Calculated properties

r²SCAN+rVV10 run on a 2-atom Pd cluster on bare AlN(10-10), lowest flat-lying form finished: shortest Pd-Pd distance in the cluster = 2.79 Å, shortest adsorbate–N(surface) distance = 2.10 Å, sum of the Bader charges of the cluster atoms = -0.52 e, total Hirshfeld spin moment of the cluster = 0.0 μB, cluster–support adhesion energy, E_adh (gas-phase cluster fixed in the adsorbed geometry as reference, positive for binding) = 5.26 eV
r²SCAN+rVV10 run on supported Pd cluster of 6 atoms on α-SiO₂(101) (cristobalite) with 4.9 single SiOH/nm², most stable isomer not lying flat on the surface (remark: may include a change of the surface itself) finished: shortest Pd-Pd distance in the cluster = 2.53 Å, shortest adsorbate–H(surface) distance = 2.29 Å, sum of the Bader charges of the cluster atoms = 0.07 e, total Hirshfeld spin moment of the cluster = 2.0 μB, cluster–support adhesion energy, E_adh (gas-phase cluster fixed in the adsorbed geometry as reference, positive for binding) = 1.92 eV
r²SCAN+rVV10 run on 5-atom palladium nucleus on the clean α-Al₂O₃(0001) surface, most stable isomer not lying flat on the surface finished: shortest Pd-Pd distance in the cluster = 2.55 Å, shortest adsorbate–O(surface) distance = 2.17 Å, sum of the Bader charges of the cluster atoms = -0.29 e, total Hirshfeld spin moment of the cluster = 1.9 μB, cluster–support adhesion energy, E_adh (gas-phase cluster fixed in the adsorbed geometry as reference, positive for binding) = 4.34 eV
r²SCAN+rVV10 run on 2-atom Pd cluster on H-passivated Si(111) with one H per surface Si atom, lowest-energy configuration found, surface reaction allowed (remark: it reacts with the surface, and a lower structure may well be missing) finished: shortest Pd-Pd distance in the cluster = 2.82 Å, shortest adsorbate–H(surface) distance = 2.00 Å, total Hirshfeld spin moment of the cluster = 0.0 μB, cluster–support adhesion energy, E_adh (gas-phase cluster fixed in the adsorbed geometry as reference, positive for binding) = 6.02 eV
r²SCAN+rVV10 run on Pd_3 on monolayer h-BN, most stable isomer not lying flat on the surface finished: shortest Pd-Pd distance in the cluster = 2.53 Å, shortest adsorbate–N(surface) distance = 2.22 Å, sum of the Bader charges of the cluster atoms = 0.01 e, total Hirshfeld spin moment of the cluster = 1.9 μB, cluster–support adhesion energy, E_adh (gas-phase cluster fixed in the adsorbed geometry as reference, positive for binding) = 1.53 eV
GGA-PBEsol run on a 4-atom Pd cluster on bare tetragonal W2N(001), of the β-Mo2N type, lowest heaped or upright form (remark: the surface is metastable, as it has a lower form) finished: shortest Pd-Pd distance in the cluster = 2.58 Å, shortest adsorbate–N(surface) distance = 2.14 Å, sum of the Bader charges of the cluster atoms = -0.96 e, total Hirshfeld spin moment of the cluster = 0.0 μB, cluster–support adhesion energy, E_adh (gas-phase cluster fixed in the adsorbed geometry as reference, positive for binding) = 8.95 eV
r²SCAN+rVV10 run on a 3-atom Pd cluster on bare monoclinic HfO2(-111), lowest flat-lying form finished: shortest Pd-Pd distance in the cluster = 2.64 Å, shortest adsorbate–O(surface) distance = 2.17 Å, sum of the Bader charges of the cluster atoms = -0.05 e, total Hirshfeld spin moment of the cluster = 1.6 μB, cluster–support adhesion energy, E_adh (gas-phase cluster fixed in the adsorbed geometry as reference, positive for binding) = 4.54 eV